Calculated properties

## CsRbKCdF5 in Imm2
r2SCAN results
Debye temperature (elastic): 235.6 K

## Ta2Mo4RuIr in Pmmm
PET-OMat-S (machine-learned potential) results
Debye temperature (elastic): 360.7 K

## ScNiZnAl in Imm2
r2SCAN results
Debye temperature (elastic): 420.4 K

## InGa3P2Sb2 in C2
PET-OMAD-S (machine-learned potential) results
Debye temperature (elastic): 278.6 K

## Fr5HF4 in I4/m
PBEsol results
Debye temperature (elastic): 127.8 K

## MgAl2Se2Te2 in C2
PBEsol results
Debye temperature (elastic): 220.6 K

## Zn2GaPN4 in I-4
r2SCAN results
Debye temperature (elastic): 666.5 K

## β-magnesium pyrophosphate
PBEsol results
Debye temperature (elastic): 696.0 K

## Sc2Co2Si in Immm
PBEsol results
Debye temperature (elastic): 394.5 K

## CdZn2Se2Te in P3m1
PBEsol results
Debye temperature (elastic): 219.8 K

## Ga2Al2P3As in Cmm2
PBEsol results
Debye temperature (elastic): 435.1 K

## Mg4ZnSe5 in R3m
PBEsol results
Debye temperature (elastic): 243.2 K